First-principles data

At the PBEsol level, Si: silicon with 1 N and 1 H added, and 3 Si removed, in charge state −2, structure dbcbec shows an energy from the start of -0.98 eV.